First-principles data

r2SCAN predicts that hexagonal GeTe (space group No. 194) (with the lattice vectors of SnTe) (remark: doubtful) has a hole effective mass (harmonic mean over directions) of 0.159 m₀. In experiments on GeTe (R3m), the hole mass is 0.3 m_e (2e+20 carriers per cm³, density-of-states).
PBE predicts that trigonal ordered Ge0.5Sn0.5O2 (space group No. 164) (at 2 GPa) has a hole effective mass (harmonic mean over directions) of 2.789 m₀.
LDA predicts that rhombohedral PbHgTe2 (space group No. 160) has a hole effective mass (harmonic mean over directions) of 0.397 m₀.
PBEsol gives scheelite-type AgTcO4 (uniaxial [001] strain of +3%) (remark: doubtful) a hole effective mass (harmonic mean over directions) of 2.201 m₀.
PBEsol predicts that trigonal HfZrSiO6 (space group No. 156) (remark: doubtful) has a hole effective mass (harmonic mean over directions) of 1.300 m₀.
PBE+D3(BJ) predicts that rhombohedral ZnSiN2 (space group No. 160) has a hole effective mass (harmonic mean over directions) of 0.575 m₀.
r2SCAN+D3(BJ) predicts that cubic BaF2 (space group Fm-3m) (remark: doubtful) has a hole effective mass (harmonic mean over directions) of 3.790 m₀.
PW91 predicts that LiAg3Cl4 (space group C2/m) (remark: doubtful) has a hole effective mass (harmonic mean over directions) of 0.992 m₀.
PBEsol gives rhombohedral ordered Al0.5In0.5GaS3 (space group No. 146) (shear strain of +1.8% between the [0001] and [1-100] directions) (remark: doubtful) a hole effective mass (harmonic mean over directions) of 0.627 m₀.
LDA predicts that tetragonal ordered PbHf0.5Ti0.5O3 (space group No. 123) has a hole effective mass (harmonic mean over directions) of 0.430 m₀.
LDA gives InGa3N4 (space group Pm) a hole effective mass (harmonic mean over directions) of 0.284 m₀.
revPBE+D3(BJ) gives monoclinic ordered Cs0.5Rb0.5I4 (space group No. 7) (remark: doubtful) a hole effective mass (harmonic mean over directions) of 2.391 m₀.
LDA gives trigonal ordered SnS0.5Se1.5 (space group No. 164) (biaxially strained by +1% in the (0001) plane) a hole effective mass (harmonic mean over directions) of 0.838 m₀.
PBEsol predicts that a 2D sheet of W2MoTe2SSe3 has a hole effective mass (harmonic mean over directions) of 0.546 m₀.
PBEsol predicts that tetragonal CsSb4F13 (space group No. 82) has a hole effective mass (harmonic mean over directions) of 8.142 m₀, a shear modulus (VRH average) of 7.99 GPa, a VRH Young's modulus of 21.01 GPa, a single-crystal elastic constant C11 of 27.88 GPa and a single-crystal elastic constant C12 of 10.18 GPa.
revTPSS predicts that Na3BN2 (space group P21/c) (-0.8% biaxial strain in the (100) plane) has a hole effective mass (harmonic mean over directions) of 3.028 m₀.